DFT results

## SiTe2(0001) (P-3m1)/AlGa3N4(010) (Cm) [wurtzite (11-20)] Schottky contact
r2SCAN+rVV10 with HSE06 band edges results
remark: this method failed a lab check: a barrier's change between two metals on one substrate
electron barrier: 2.50 eV
hole barrier: 1.23 eV

## RuAl(110) (Pm-3m)/Y2O3(110) (Ia-3) Schottky contact
r2SCAN+rVV10 with HSE06 band edges results
remark: this method failed a lab check: a barrier's change between two metals on one substrate
electron barrier: 2.16 eV
hole barrier: 3.52 eV

## TaO2(110) (P42/mnm)/Cs2Se3(110) (Cmc21) Schottky contact
r2SCAN+rVV10 with HSE06 band edges results
remark: this method failed a lab check: a barrier's change between two metals on one substrate
electron barrier: 1.05 eV
hole barrier: 0.59 eV

## monolayer PdSe2 on NiTe2
r2SCAN+rVV10 with HSE06 band edges results
remark: this method failed a lab check: a barrier's change between two contacts, against spectra
electron barrier: 0.942 eV
hole barrier: 1.303 eV